{"compound": "InGaZnO4", "space_group": "P2/m", "system": "Li on Zn's site next to Li on Zn's site, with its cations ordered, net spin 1 μB at charge -1 and 0 μB at charge -2", "method": "HSE", "remark": "the pair isn't bound at some charges; such values missed their lab check", "effective mode energy in charge state -1, one-dimensional -1/-2 configuration coordinate [meV]": 23, "E(q = -2, R_eq of q = -1) − E(q = -2, R_eq of q = -2) [eV]": 1.61, "dimensionless Huang–Rhys coupling constant S for the defect relaxing in charge state -2 from its charge -1 geometry": 45, "effective mode energy in charge state -2, one-dimensional -1/-2 configuration coordinate [meV]": 33}